## magnesium cyanamide in I-42d, #122
r²SCANh results
formation energy: -0.19 eV/atom
expt.: MgCN2 (R-3m): formation enthalpy -60.3 kcal/mol (298 K)

## TlCl2 in I41/a
r²SCAN+rVV10 results
magnetic moment: 0.00 μB/atom

## FeH2B2O5 in Cm
PBEsol+U+V (U and V by linear response) results
largest moment of an atom by PBEsol+U+V: 3.44 μB

## CsTl2F7 in I4/mmm, #139
r2SCAN meta-GGA results
density: 7.11 g/cm³
energy above competing phases: 107 meV/atom
cohesive energy: 3.26 eV/atom

## KMgAs in P4/nmm, #129
r²SCANh results
formation energy: -0.87 eV/atom

## ZrCo4Cu in F-43m, #216
r2SCAN meta-GGA results
calculated band gap: 0.00 eV

## LiCaP in P-62m
LAK results
density: 2.22 g/cm³
energy above competing phases: 10 meV/atom

## Rb2Cd2O3 in P21/c, #14
HSE06 hybrid DFT results
calculated band gap: 1.99 eV

## Cu2MgO2 in P41212, #92
HSE06 hybrid DFT results
calculated least direct gap: 2.25 eV
density: 4.97 g/cm³
energy above competing phases: 68 meV/atom

## Cu3ScS3 in R-3, #148
r²SCAN+rVV10 results
volume: 16.0 Å³/atom

## Rb4Ti4Si3O16 in P-43m, #215
r2SCAN meta-GGA results
formation energy: -2.93 eV/atom

## dolomite-type MgSn(BO3)2
r2SCAN meta-GGA results
calculated band gap: 4.68 eV